First-principles data

Re2VNi2SbO14 [No. 143] by r²SCAN+U+rVV10 (remark: the magnetic order is undecided) -> magnetic moment 0.00 μB per atom